Simulation summary

* wurtzite MgS (P63mc), (11-20) surface, 6.0 Å film: hybrid DFT (HSE06) average nearest-neighbor distance 2.384 Å, slab thickness between the outermost nuclei 4.182 Å, shortest interatomic distance 2.358 Å
* LuVO3 (Pnma), (100) surface, 8.3 Å film: hybrid DFT (HSE06) average nearest-neighbor distance 1.991 Å, slab thickness between the outermost nuclei 7.294 Å, shortest interatomic distance 1.863 Å
* IrRhZnSn(110) (No. 216), 4.4 Å film: DFT (r2SCAN) average nearest-neighbor distance 2.633 Å, slab thickness between the outermost nuclei 2.677 Å, shortest interatomic distance 2.601 Å
* CdZn4Te5(010) (No. 8), 8.7 Å film: hybrid DFT (HSE06) average nearest-neighbor distance 2.631 Å, slab thickness between the outermost nuclei 7.259 Å, shortest interatomic distance 2.597 Å
* Fr2Zn2Te3(010) (No. 12), 6.7 Å film: hybrid DFT (HSE06) average nearest-neighbor distance 2.900 Å, slab thickness between the outermost nuclei 5.443 Å, shortest interatomic distance 2.550 Å
* HfTi2VO8, thin film exposing the (001) face, about 10 Å thick (on the ordered crystal's own axes), with Se for the outermost O: DFT (PBEsol) average nearest-neighbor distance 1.977 Å, vertical distance between the top and bottom atoms 10.80 Å, separation between a replacement atom and the closest atom in the rest of the thin film 2.542 Å
* GaAlBAs3 (Imm2), (100) surface, 9.4 Å film: DFT (r2SCAN) average nearest-neighbor distance 2.262 Å, slab thickness between the outermost nuclei 8.275 Å, shortest interatomic distance 2.033 Å
* MgHf4N5(100) (No. 87), 10.6 Å film: DFT (r2SCAN) average nearest-neighbor distance 2.159 Å, slab thickness between the outermost nuclei 9.940 Å, shortest interatomic distance 2.043 Å
* Mg3La2Pd2(100) (No. 12), 9.6 Å film: DFT (r2SCAN) average nearest-neighbor distance 2.763 Å, slab thickness between the outermost nuclei 7.726 Å, shortest interatomic distance 2.665 Å
* Sc2AsSb(110) (No. 123), 14.0 Å film: DFT (r2SCAN) average nearest-neighbor distance 2.781 Å, slab thickness between the outermost nuclei 11.99 Å, shortest interatomic distance 2.651 Å
* Ag6Al (C2/m), (001) surface, 18.8 Å film: DFT (r2SCAN) average nearest-neighbor distance 2.792 Å, slab thickness between the outermost nuclei 17.76 Å, shortest interatomic distance 2.682 Å
* MnRhPtAl(110) (No. 216), 6.4 Å film: DFT (PBEsol) average nearest-neighbor distance 2.564 Å, slab thickness between the outermost nuclei 4.548 Å, shortest interatomic distance 2.497 Å
* La2AgSn2, (100) film, about 8 Å thick (on the ordered crystal's own axes), with Y for the outermost La: DFT (PBEsol) average nearest-neighbor distance 3.014 Å, vertical distance between the top and bottom atoms 6.210 Å, separation between a replacement atom and the closest atom in the rest of the thin film 3.113 Å
* Co3Ga2Al2 (R-3m), (0001) surface, 12.8 Å film: DFT (PBEsol) average nearest-neighbor distance 2.411 Å, slab thickness between the outermost nuclei 11.24 Å, shortest interatomic distance 2.390 Å
* Ti2Co6B(111) (No. 225), 16.7 Å film: DFT (r2SCAN) (remark: doubtful) average nearest-neighbor distance 2.056 Å, slab thickness between the outermost nuclei 14.83 Å, shortest interatomic distance 1.908 Å
* Au6Ag5In (Immm), (001) surface, 12.2 Å film: DFT (r2SCAN) average nearest-neighbor distance 2.872 Å, slab thickness between the outermost nuclei 10.48 Å, shortest interatomic distance 2.832 Å
* MoRuAl4(100) (No. 65), 4.5 Å film: DFT (r2SCAN) average nearest-neighbor distance 2.592 Å, slab thickness between the outermost nuclei 2.631 Å, shortest interatomic distance 2.564 Å
* Pd8AuSn2 (Immm), (010) surface, 10.8 Å film: DFT (r2SCAN) average nearest-neighbor distance 2.667 Å, slab thickness between the outermost nuclei 9.824 Å, shortest interatomic distance 2.593 Å
* RbAgC2(110) (No. 123), 12.6 Å film: hybrid DFT (HSE06) average nearest-neighbor distance 1.936 Å, slab thickness between the outermost nuclei 9.662 Å, shortest interatomic distance 1.237 Å
* GaAl2PSb2 (Cm), (010) surface, 4.2 Å film: hybrid DFT (HSE06) average nearest-neighbor distance 2.409 Å, slab thickness between the outermost nuclei 2.908 Å, shortest interatomic distance 2.291 Å
* Mn8Si(110) (No. 139), 5.2 Å film: DFT (PBEsol) (remark: doubtful) average nearest-neighbor distance 2.397 Å, slab thickness between the outermost nuclei 3.539 Å, shortest interatomic distance 2.355 Å
* CaAu2GaAl (I-4m2), (100) surface, 8.3 Å film: DFT (r2SCAN) average nearest-neighbor distance 2.668 Å, slab thickness between the outermost nuclei 6.549 Å, shortest interatomic distance 2.523 Å
* Sr2Au2Bi, thin film exposing the (110) face, about 14 Å thick (on the ordered crystal's own axes), with Ba for the outermost Sr: DFT (PBEsol) average nearest-neighbor distance 2.983 Å, vertical distance between the top and bottom atoms 12.15 Å, separation between a replacement atom and the closest atom in the rest of the thin film 3.177 Å
* Ca4PtAu(101) (No. 123), 4.0 Å film: DFT (r2SCAN) average nearest-neighbor distance 2.979 Å, slab thickness between the outermost nuclei 2.403 Å, shortest interatomic distance 2.890 Å
* NbFeNi2(100) (No. 139), 7.2 Å film: DFT (PBEsol) average nearest-neighbor distance 2.445 Å, slab thickness between the outermost nuclei 5.480 Å, shortest interatomic distance 2.373 Å
* SrFeO6I(11-20) (No. 149), 7.8 Å film: hybrid DFT (HSE06) (remark: not the ground state) average nearest-neighbor distance 1.879 Å, slab thickness between the outermost nuclei 6.812 Å, shortest interatomic distance 1.659 Å
* MoPtNi2(100) (No. 139), 5.6 Å film: DFT (r2SCAN) average nearest-neighbor distance 2.537 Å, slab thickness between the outermost nuclei 3.684 Å, shortest interatomic distance 2.489 Å
* SrHfIr2Al(100) (No. 119), 17.0 Å film: DFT (r2SCAN) average nearest-neighbor distance 2.701 Å, slab thickness between the outermost nuclei 14.98 Å, shortest interatomic distance 2.482 Å
* IrCu3(100) (No. 129), 8.0 Å film: DFT (r2SCAN) average nearest-neighbor distance 2.483 Å, slab thickness between the outermost nuclei 7.176 Å, shortest interatomic distance 2.425 Å
* Y4Al2O, thin film exposing the (100) face, about 11 Å thick (on the ordered crystal's own axes), with Sc for the outermost Y: DFT (PBEsol) average nearest-neighbor distance 2.565 Å, vertical distance between the top and bottom atoms 9.100 Å, separation between a replacement atom and the closest atom in the rest of the thin film 2.103 Å
* IrGa2 (P-62m), (10-10) surface, 18.4 Å film: DFT (r2SCAN) average nearest-neighbor distance 2.550 Å, slab thickness between the outermost nuclei 16.82 Å, shortest interatomic distance 2.479 Å
* RhPt2Al3(110) (No. 123), 8.2 Å film: DFT (r2SCAN) average nearest-neighbor distance 2.575 Å, slab thickness between the outermost nuclei 6.404 Å, shortest interatomic distance 2.496 Å